* gaseous MoCl5(NiPr2), name: pentachloro(diisopropylamido)molybdenum: r2SCAN-D4//ωB97X-D3(BJ) (remark: not checked against measurements; this method's vertical and adiabatic electronic energies are in an impossible order, so at least one is poor; the ion is at best metastable) ionization energy (adiabatic, cation rearranged) 8.46 eV
* Langmuir–Hinshelwood step cyclo[CH(O)CHCHCHCHCH](a) + O(a) → cyclo[CCHCH(O)CHCHCH](a) + OH(a) over W(110): r2SCAN+rVV10//rev-vdW-DF2 (remark: not checked against measurements) reaction energy with each species adsorbed separately 0.76 eV
* wet-etch step in which OH⁻(aq) cleaves the Si-Si bond of SiF3-SiF3 (cluster model of Si), 3 added explicit waters, c(etchant) = 1 mol/L, along the associative path: ωB97M-V/SMD//B3LYP-D4 (remark: this method missed its lab check; in ωB97M-V/SMD it lies below a neighboring minimum, so is no barrier from that side) Gibbs energy of the fourth transition state relative to the separated reactants (Si-O forms and 2 H transfers, 25 °C) -104.2 kJ/mol
* amorphous Al3O3N, one N2 molecule, at one cell's bottleneck, in a ring of 5 Al, 1 N and 4 O atoms, centred 0.92 Å from the nearest atom of the undisturbed glass, closest contact N to O 2.19 Å: r2SCAN on r2SCAN+rVV10 geometries (remark: not checked against measurements; a learned potential made the glass; bonds of the glass change; for the intact gas, which may also react with the glass; the gas is partly an ion, which semilocal DFT favours; one of the path's saddles is unconfirmed, so the barrier may be too low) permeation activation energy EP (maximum along the most favorable pathway through the glass, measured from the free gas) 4.51 eV, diffusion barrier (highest point on the lowest-barrier path through the glass, relative to the lowest-energy site) 2.54 eV
* amorphous InGaZnO_x (In/Ga/Zn molar ratio 2/3/1), In atom (bonded to 5 O at 2.08 to 2.16 Å), defect-free, melt-quenched sample 7: r²SCAN (remark: such values missed their lab check, which had only other elements; a learned potential made the glass) C_Q (e²qQ/h) of ¹¹⁵In 294 MHz, quadrupolar asymmetry parameter ηQ 0.25
* O vacancy near the interface of SiO2 on Si3N4 (model 2), 3.2 Å from interface 1 in a-SiO2, coordinated by 2 Si: HSE (remark: one site in one model) spin-only total magnetic moment of the supercell, charge state 0 0.00 μ_B, shortest Si-Si distance across the vacancy in charge state 0 2.52 Å
* AsH3(ads) on clean Cu(100), intact molecule, surface coverage 0.99 nm^-2: RPBE d_min(As_ads-Cu_surf) 2.48 Å
* CdTe (F-43m, #216), (110)[1-10] shear loading, all other σij = 0: RPBE (remark: the same calculation in r2SCAN missed its lab check; in r2SCAN an instability sets in before the peak) ideal shear strength (ISS) taken as the first peak in true stress 3.14 GPa